Calculated properties

Q: What does r²SCAN+U give for Na3SrCrW2ReO12 (P1)?
A: The density is 6.91 g/cm³ and the energy above competing phases is 50 meV/atom.

Q: What does r2SCAN give for LT-TiPtGe?
A: The density is 9.97 g/cm³, the energy above competing phases is -235 meV/atom and the cohesive energy is 5.71 eV/atom.

Q: What does r2SCAN give for NbRuIn2Sn3 (Cmce, no. 64)?
A: The density is 8.31 g/cm³, the energy above competing phases is 147 meV/atom, the cohesive energy is 3.93 eV/atom and the states at Fermi level is 0.49 per eV per atom.

Task: estimate the r2SCAN result for VMnC (Pna2_1, no. 33).
Answer: density 6.19 g/cm³, energy above competing phases 134 meV/atom, cohesive energy 5.46 eV/atom and states at Fermi level 0.44 per eV per atom